Within r²SCAN on r²SCAN+rVV10 geometries, a C atom (in C9H17N2Zr; bonded to 3 H and N; one of 4 alike) of the adsorbed product of the step N-H* + ZrCp(NMe2)3 → N-Zr(C5H5)(NMe2)2* + HNMe2 on AlN(10$\bar{1}$0) with one NH$_{2}$ on each surface Al atom and one H on each surface N atom (coverage = 1.08/nm2) (remark: the product may have lower forms) is found to have a Bader charge of C (ground state) of 0.43 e, a Bader charge of C (with the core hole, counting its charge) of -0.73 e, an adsorbate's gain of Bader electrons with the core hole (which overstates the charge transfer) of 0.14 and a range of the initial-state C 1s shifts over the like atoms (highest less lowest) of 0.32 eV.
The etch step (*Ge)2(*SiCl)GeCl → the surface without it + GeCl2(g) (GeCl2 leaving, with its neighbour's Cl) on Si$_{0.5}$Ge$_{0.5}$(100)(2×1) with one Cl per dimer atom (one Ge whose initial neighbour distances are Cl 2.16, Ge 2.44, Ge 2.45, Si 2.47 Å, in a 1.22 nm² cell) was studied in rev-vdW-DF2//r²SCAN+rVV10 (remark: r2SCAN+rVV10 missed its lab check on barriers; for the first to leave a perfect terrace; no saddle was found; one random arrangement of the alloy), where its activation barrier equals 3.80 eV.
an Co atom dissolved interstitially in amorphous GeSe (q = 0, average of the lowest-energy sites of the cells) was studied in DD-PBE0 on r²SCAN geometries (remark: not checked against measurements; a learned potential made the glass; an electronic state is unsure), where its solution energy (against a free Co atom) equals -4.41 eV.
An ordered monolayer of the thiol C6HF5S (R-SH → RS* + ½ H2, R = pentafluorophenyl) on pristine (110) facet of W (surface density 2.83 molecules per nm², 1 in each cell) was studied in rev-vdW-DF2 (remark: not checked against measurements; a packing with broken molecules is lower, so the layer may not last), where its reaction energy per molecule (from the uncoated surface and the gas, negative if favourable) equals -2.68 eV and its reaction energy per area (from the uncoated surface and the gas, negative if favourable) equals -7.6 eV/nm².
The recoil ejection of H2O from the surface of rearranged form of amorphous SiO2 with OH, then modified (added HCl: 1.4 per nm²) (kick along the outward normal to the group H2O as a whole, which has no covalent bonds to the surface and whose O lies 2.30 Å below the highest atom, 1.45 nm² cell at 0 K) was studied in r²SCAN+rVV10 on r²SCAN geometries (remark: not checked against measurements; a learned potential made the glass), where its frozen-atom removal energy (to take neutral H2O far away with every atom frozen) equals 1.13 eV.
layered hexagonal GaN co-doped with 16.7 cat% Mg and 16.7 cat% Hf, held flat (film constrained in plane to the (0001) net of the wurtzite phase, equibiaxial strain -2%, alloy modeled by one Ga$_{32}$Mg$_{8}$Hf$_{8}$N$_{48}$ SQS) was studied in HSE06 on r²SCAN+rVV10 geometries (remark: not checked against measurements), where its energy relative to the wurtzite film equals 464.7 meV per formula unit.
Within HSE06-D3//r²SCAN+rVV10, HfCp(NMe2)3 adsorbed on GaN(0001), with NH2 on three in four of the top Ga atoms and NH3 on the rest (molecularly adsorbed at 0.95 per nm²) (remark: not checked against measurements; the slab has an unscreened polarization field) is found to have an adsorption energy (negative if bound) of -0.82 eV.
an O vacancy with added Cl near the interface of amorphous Al2O3 on amorphous SiO2 (0.6 Å into the amorphous Al2O3 from interface 1) was studied in hybrid DFT (HSE06) (remark: one site in one model; a metastable level; includes a wider rearrangement of the stack; its depth differs with its charge; this method missed its lab check), where its transition level above valence band of amorphous Al2O3 (+1/0) equals 4.76 eV and its transition level above valence band of amorphous Al2O3 (0/-1) equals 3.23 eV.